formula; method; remark; refractive index at 1550 nm
a-Ge–Te–Se (33 at.% Ge, 32 at.% Te and 35 at.% Se); r2SCAN with HSE06's shift; a learned potential made the glass; 3.204
amorphous Ge40Sb30Te30; r2SCAN with HSE06's shift; a learned potential made the glass; 5.333
a-Ge–As–Te (46 at.% Ge, 11 at.% As and 43 at.% Te); r2SCAN with HSE06's shift; a learned potential made the glass; 4.839
a-Ge–As–Se (38 at.% Ge, 29 at.% As and 33 at.% Se); r2SCAN with HSE06's shift; a learned potential made the glass; 3.747
a-In–Ge–Te (18 at.% In, 33 at.% Ge and 49 at.% Te); r2SCAN with HSE06's shift; a learned potential made the glass; 4.254
a-Ge–As–Se (7 at.% Ge, 16 at.% As and 77 at.% Se); r2SCAN with HSE06's shift; a learned potential made the glass; 2.692
a-Sn–Si–Se–S (8 at.% Sn, 16 at.% Si, 55 at.% Se and 21 at.% S); r2SCAN with HSE06's shift; a learned potential made the glass; 2.314
a-Ga–Ge–Te–Se (30 at.% Ga, 25 at.% Ge, 12 at.% Te and 33 at.% Se); r2SCAN with HSE06's shift; a learned potential made the glass; 3.439
amorphous Ge21Sn6Te38Se35; r2SCAN with HSE06's shift; a learned potential made the glass; 3.522
amorphous Sb34Ge25Te41; r2SCAN with HSE06's shift; a learned potential made the glass; 5.320
a-Ge–Te–Se (36 at.% Ge, 37 at.% Te and 27 at.% Se); r2SCAN with HSE06's shift; a learned potential made the glass; 3.700
a-Sb–Te–Se (49 at.% Sb, 29 at.% Te and 22 at.% Se); r2SCAN with HSE06's shift; a learned potential made the glass; 4.870
a-Ge–Si–Te (47 at.% Ge, 17 at.% Si and 36 at.% Te); r2SCAN with HSE06's shift; a learned potential made the glass; 4.288
amorphous Sb33Ge31Se36; r2SCAN with HSE06's shift; a learned potential made the glass; 4.538
a-Ge–As–S (35 at.% Ge, 30 at.% As and 35 at.% S); r2SCAN with HSE06's shift; a learned potential made the glass; 3.366
amorphous Ge23Si6Se71; r2SCAN with HSE06's shift; a learned potential made the glass; 2.374